* amorphous SiO2 with 4.1 F per nm², etch step (*O)SiF3 + H2O(g) → *OH + SiF3(OH)(g) (H2O breaking the last Si-O back bond; once the site has reacted with 1 HF), at the Si that starts bonded to F at 1.56, F at 1.57, F at 1.57 and O at 1.61 Å, whose 1.61 Å bond breaks, 1.45 nm² cell: HSE06-D3(BJ)//r2SCAN+rVV10 (remark: one edge is a state of the slab's back; one patch of a glass that a learned potential made; one site of one small amorphous model; the surface is metastable, as it has a lower form) calculated thin-slab bandgap (before the etch step, surface states included) 7.62 eV, energy of the highest occupied state of the initial slab, referenced to vacuum -9.85 eV, E_LUMO − E_vac of the slab before reaction -2.23 eV, calculated band gap of the thin slab at the transition state, including surface states 7.59 eV, calculated thin-slab band gap including surface states after the reaction step and removal of any gaseous product 7.54 eV, top of the slab's occupied states relative to vacuum at the end of the step, with any evolved gas removed -9.35 eV
* aqueous reaction SiF3-NHSiH3 + HF + HCl (Si–N cleavage, silicon nitride cluster model), microsolvated by 3 additional H2O, c(preassociated etchant) = 1 mol/L, associative path: DLPNO-CCSD(T)/CBS//B3LYP-D4 plus ωB97M-V/SMD solvation (remark: this method missed its lab check) G_rel of TS4 (Si-N scission, H transfer, T = 25 °C, isolated reactants as zero) 17.1 kJ mol⁻¹, ΔGPC relative to isolated reactants (T = 25 °C) -62.8 kJ mol⁻¹